With PBEsol, we obtain for K substituting for Cs (14-fold site) in Cs3PtH5 (P4/mbm) (1 in 12) a substitution energy of 0.28 eV.
With r2SCAN, we obtain for monoclinic Zn3Cd2HgTe6 (Cm) a reciprocal of the direction-averaged inverse hole effective mass of 0.224 m₀.
With HSE06, we obtain for orthorhombic YPdGa (Pnma) (remark: doubtful: it includes the strain energy of another functional's geometry) a heat of formation of -1.04 eV/atom.
Calculations on a substitutional copper impurity at the magnesium site (Cu_Mg) (next to 9 In and 3 Mg) in hexagonal Mg4In3 (P6_3/m) (site fraction 1/16) with PET-MAD-S 1.6 (machine-learned potential) yield a substitution energy of 0.72 eV.
With PBEsol, we obtain for the neutral boron interstitial (B_i) in tetragonal La2Ir3CuP4 (P-4m2) (30-site supercell) a maximum host-atom displacement of 0.519 Å.
Calculations on a (010)-oriented orthorhombic Cs2NiPo2 surface (Immm) (thickness t = 8.4 Å) with HSE12 yield a theoretical direct band gap of 1.620 eV.
With TASK, we obtain for a (100) film of PdAu2Sn6 (about 10 Å thick (on the ordered crystal's own axes), with Pb for the outermost Sn) a WF of 3.86 eV.
Calculations on a (100)-oriented tetragonal FrLiPo surface (P4/nmm) (thickness t = 12.9 Å) with PBEsol yield an ionization energy of 3.82 eV.
With PBEsol, we obtain for monoclinic Na2ZnPH (P2_1/m) a me* of 0.55 m₀.
With r2SCAN, we obtain for neutral rhodium on the zinc site (Rh_Zn) in tetragonal ordered Mg0.5Zn0.5Rh2Ga (P4/mmm) (32-atom supercell, referenced to the pure elements) a formation enthalpy of 1.84 eV.
Calculations on a neutral V-on-Al antisite in VAl2Cl8 (C2/c) (44-atom cell) with rVV10 yield a total spin magnetic moment of the cell of 14 Bohr magnetons and a largest local spin magnetic moment μ_spin of 2.551 Bohr magnetons.
Calculations on tetragonal ordered Zr2.5Ti0.5Ir (P-4m2) with HSE06 yield an electronic density of states near the Fermi level (within about 0.4 eV) of 0.945 states/eV per atom.